Simulation summary

Cu1 Sr1 (space group P6_3/mmc, No. 194), palladium atom occupying a copper lattice site (site 2 of 2), 1 of 16 replaced by r2SCAN meta-GGA => substitution energy -1.09 eV
Ni3Si (space group Pm-3m), Nb substituting for Si, 1 in 8 by MACE-MPA-0 (machine-learned potential) => substitution energy 0.84 eV
Mg1 Rh4 Ti1 Zn2 (space group P4/mmm, No. 123), aluminum atom occupying a zinc lattice site (site 1 of 2), 1 of 8 replaced by r2SCAN meta-GGA => substitution energy -1.75 eV
Ag1 In2 Na1 Te4 (space group I-42m, No. 121), cadmium atom occupying an indium lattice site, 1 of 8 replaced by r2SCAN+SOC (remark: doubtful: it includes the strain energy of another functional's geometry) => substitution energy 0.56 eV
As1 Cd1 Ge1 P1 (space group C2, No. 5), indium atom occupying a germanium lattice site, 1 of 10 replaced by PET-OMAD-S (machine-learned potential) => substitution energy 0.14 eV
C1 Hf1 S1 Zr1 (space group P-3m1, No. 164), selenium atom occupying a sulfur lattice site, 1 of 8 replaced by DFT (PBEsol) => substitution energy 0.84 eV
Ag12 Au1 Sn3 (space group Amm2, No. 38), zinc atom occupying a tin lattice site (site 1 of 2), 1 of 6 replaced by DFT (PBEsol) => substitution energy 0.13 eV
Pb8S6SeTe (space group P2/m), Li substituting for Pb (site 3 of 4), 1 in 16 by DFT (PBEsol) => substitution energy -0.50 eV
Bi4 Ga1 In3 (space group P-43m, No. 215), zinc atom occupying a gallium lattice site, 1 of 4 replaced by MS-B86bl (remark: doubtful: it includes the strain energy of another functional's geometry) => substitution energy 0.12 eV
Al3 Ca4 Si1 (space group Pmm2, No. 25), gallium atom occupying a silicon lattice site, 1 of 4 replaced by DFT (PBEsol) => substitution energy 0.22 eV
Br2 In1 (space group Pnna, No. 52), lead atom occupying an indium lattice site (4-fold site), 1 of 16 replaced by DFT-LDA => substitution energy 1.12 eV
Al1 S1 Zr3 (space group Cmcm, No. 63), lead atom occupying a zirconium lattice site (15-fold site), 1 of 18 replaced by r2SCAN+SOC (remark: doubtful: it includes the strain energy of another functional's geometry) => substitution energy 2.21 eV